First-principles data

formula, case, theory, remark, Mo 3d5/2 core-electron binding energy (CEBE) from EF on a scale anchored to one measured line [eV], molybdenum 3d5/2 core-electron binding energy shift (ΔCEBE) from the same level in the substrate [eV]
bare (110)-oriented molybdenum surface, "surface Mo atom (bonded to 10 Mo, and to I of the adsorbate; level with the adsorbate-free surface's top heavy atom; one of 3 alike) beside reacted EtI (split into C2H5 (on Mo) and I (on Mo)), coverage 0.89 × 10¹⁴ cm⁻²", RPBE ΔSCF on r2SCAN+rVV10 geometries, "its lab check passed, but had no case like this; other products may be lower", 227.66, -0.24